DFT results

the reaction Rh(CH2CHCH2)(CO)* → Rh(CO)* + CH2CHCH2* on Rh(211) was studied in r2SCAN+rVV10//rev-vdW-DF2 (remark: the same calculation in rev-vdW-DF2 missed its lab check; no saddle, and the path may rise further; the slab's lower magnetic state isn't used), where its activation energy along the proposed path, from the adsorbed reactant equals 0.06 eV. the reaction IrO(EtCp)* → IrO* + (EtCp)* on Ir(211) was studied in r2SCAN+rVV10//rev-vdW-DF2 (remark: the same calculation in rev-vdW-DF2 missed its lab check; no saddle, as the path falls straight to the products), where its activation energy along the proposed path, from the adsorbed reactant equals 0.11 eV. Mo(111): MoO2(acac)* -> MoO2* + acac* (acac: acetylacetonate) was studied in optB88-vdW//rev-vdW-DF2 (remark: the same calculation in rev-vdW-DF2 missed its lab check; an earlier saddle may be higher; no saddle, and the path may rise further), where its activation energy along the proposed path, from the adsorbed reactant equals 0.50 eV. the surface reaction Ru(CH3C(CH2)CHC(CH2)CH2)_ads → Ru_ads + CH3C(CH2)CHC(CH2)CH2_ads on Ru(10-15) was studied in r2SCAN+rVV10//rev-vdW-DF2 (remark: the same calculation in rev-vdW-DF2 missed its lab check; an earlier saddle may be higher; no saddle, and the path may rise further), where its activation energy along the proposed path, from the adsorbed reactant equals 0.55 eV. Within RPBE//rev-vdW-DF2, the reaction Cu(Me-amd)* → Cu* + Me-amd* on Al-terminated θ-CuAl2(001) (Me-amd: N,N'-dimethylacetamidinate) (remark: no saddle, as the path falls straight to the products) is found to have an activation energy along the proposed path, from the adsorbed reactant of 0.56 eV and a highest energy on the proposed pathway, relative to the vapor-phase reactant of -2.85 eV. Within r2SCAN+rVV10//rev-vdW-DF2, the reaction Mo(CO)3* → Mo(CO)2* + CO* on Si-terminated hexagonal MoSi2(10-11) (remark: the same calculation in rev-vdW-DF2 missed its lab check; no saddle, and the path may rise further; the top lies below the separated reactants or products) is found to have an activation energy along the proposed path, from the adsorbed reactant of 0.35 eV. the reaction Co(CH3CH(CH2)NC(CH3)NCH(CH3)CH3)(iPr-amd)* → Co(iPr-amd)* + CH3CH(CH2)NC(CH3)NCH(CH3)CH3* on Co/Si-terminated CoSi(100) (iPr-amd: N,N'-diisopropylacetamidinate) was studied in optB88-vdW//rev-vdW-DF2 (remark: the same calculation in rev-vdW-DF2 missed its lab check; the barrier may be far too high, as the path may not begin at the reactant's lowest pose; an earlier saddle may be higher; no saddle was found on the path), where its activation energy along the proposed path, from the adsorbed reactant equals 0.76 eV. the reaction TaCp(CO)* → Ta(CO)* + (Cp)* on N-terminated ε-TaN(10-11) was studied in RPBE//rev-vdW-DF2 (remark: no saddle, and the path may rise further), where its activation energy along the proposed path, from the adsorbed reactant equals 1.99 eV. the reaction Ru(Me-amd)(CO)2* → Ru(CO)2* + Me-amd* on Al-terminated RuAl(100) (Me-amd: N,N'-dimethylacetamidinate) was studied in optB88-vdW//rev-vdW-DF2 (remark: the same calculation in rev-vdW-DF2 missed its lab check; no saddle, as the path falls straight to the products; the top lies below the separated reactants or products), where its activation energy along the proposed path, from the adsorbed reactant equals -0.10 eV. Within r2SCAN+rVV10//rev-vdW-DF2, the reaction Al(CH3CH(CH2)CH3)(Cp)* → Al(CH3CH(CH2)CH3)* + (Cp)* on Al-terminated γ-TiAl(110) (remark: the same calculation in rev-vdW-DF2 missed its lab check; no saddle, as the path falls straight to the products; the slab's lower magnetic state isn't used) is found to have an activation energy along the proposed path, from the adsorbed reactant of 0.10 eV. Within r2SCAN+rVV10//rev-vdW-DF2, the reaction Al(CH3CH(CH2)CH3)2(Cp)* → Al(CH3CH(CH2)CH3)2* + (Cp)* on Al/Rh-terminated RhAl(110) (remark: the same calculation in rev-vdW-DF2 missed its lab check; no saddle was found on the path) is found to have an activation energy along the proposed path, from the adsorbed reactant of 0.00 eV and a highest energy on the proposed pathway, relative to the vapor-phase reactant of -2.95 eV. Within r2SCAN+rVV10//rev-vdW-DF2, Al(CH3)3Cl* → Al(CH3)2Cl* + CH3* on Al/Co-terminated CoAl(110) (remark: the same calculation in rev-vdW-DF2 missed its lab check; no saddle, as the path falls straight to the products; the slab's lower magnetic state isn't used; further bonds break past the saddle) is found to have an activation energy along the proposed path, from the adsorbed reactant of 0.09 eV. Within optB88-vdW//rev-vdW-DF2, SiHBr2* → SiHBr* + Br* on the Si-terminated TaSi2(10-12) surface (remark: the same calculation in rev-vdW-DF2 missed its lab check; no saddle was found on the path) is found to have an activation energy along the proposed path, from the adsorbed reactant of 0.15 eV. Ti(HF)(NH)F2* → Ti(NH)F2* + HF* on N/Ti-terminated TiN(100) was studied in optB88-vdW//rev-vdW-DF2 (remark: the same calculation in rev-vdW-DF2 missed its lab check; freeing the products takes more than this barrier; no saddle, as the path falls straight to the products; a reactant or product has no intact minimum), where its activation energy along the proposed path, from the adsorbed reactant equals 0.12 eV. the reaction O2* → 2 O* on Ni/Si-terminated NiSi(010) (axes b < a < c) was studied in rev-vdW-DF2 (remark: this method missed its lab check; it probably has a faster way to split; no saddle was found on the path), where its activation energy along the proposed path, from the adsorbed reactant equals 0.00 eV and its highest energy on the proposed pathway, relative to the vapor-phase reactant equals -3.28 eV. Within optB88-vdW//rev-vdW-DF2, the reaction SiH2Cl* → SiH2* + Cl* on Si-terminated PtSi(011) (axes b < a < c) (remark: the same calculation in rev-vdW-DF2 missed its lab check; no saddle, as the path falls straight to the products) is found to have an activation energy along the proposed path, from the adsorbed reactant of 0.35 eV. Within RPBE//rev-vdW-DF2, H loss from SiH2Cl2* to give SiHCl2* and H* on Si-terminated C49-TiSi2(021) (a axis shortest, b axis longest) (remark: no saddle was found on the path; the reactant is unbound in this method, so this means little) is found to have an activation energy along the proposed path, from the adsorbed reactant of 0.23 eV. Within RPBE//rev-vdW-DF2, the surface reaction Al(CH3)2F_ads → Al(CH3)F_ads + CH3_ads over W(110) (remark: a bond is so stretched that an adsorbate may be little more than its pieces; no saddle, as the path falls straight to the products; the top lies below the separated reactants or products) is found to have an activation energy along the proposed path, from the adsorbed reactant of -0.20 eV. Within rev-vdW-DF2, the reaction Al(C2H5)2I* → Al(C2H5)2* + I* on Al/Sc-terminated Al3Sc(111) (remark: this method missed its lab check; an adsorbate has partly split; no saddle, as the path falls straight to the products) is found to have an activation energy along the proposed path, from the adsorbed reactant of 0.05 eV. Within RPBE//rev-vdW-DF2, Mo(NH3)(CO)2_ads → Mo(NH3)(CO)_ads + CO_ads on Mo2N(001) (β phase, Mo/N surface termination) (remark: the surface itself rearranges; no saddle, as the path falls straight to the products) is found to have an activation energy along the proposed path, from the adsorbed reactant of 0.93 eV. the dissociation of adsorbed SiICH2CHCH2 into adsorbed CH2CHCH2 and SiI on the Si-terminated NiSi2(111) surface was studied in optB88-vdW//rev-vdW-DF2 (remark: the same calculation in rev-vdW-DF2 missed its lab check; no saddle, as the path falls straight to the products), where its activation energy along the proposed path, from the adsorbed reactant equals 0.65 eV. the reaction Si2H6(a) → SiH3SiH2(a) + H(a) on RhSi(011) in the MnP structure with Si termination (axes b < a < c) was studied in optB88-vdW//rev-vdW-DF2 (remark: the same calculation in rev-vdW-DF2 missed its lab check; no saddle, as the path falls straight to the products), where its activation energy along the proposed path, from the adsorbed reactant equals 0.05 eV and its highest energy on the proposed pathway, relative to the vapor-phase reactant equals -0.69 eV. the dissociation of adsorbed SiHCl3 into adsorbed SiCl3 and H on the Co/Si-terminated CoSi2(110) surface was studied in rev-vdW-DF2 (remark: this method missed its lab check; it probably has a faster way to split; no saddle was found on the path; the top lies below the separated reactants or products), where its activation energy along the proposed path, from the adsorbed reactant equals -0.06 eV and its highest energy on the proposed pathway, relative to the vapor-phase reactant equals -0.49 eV.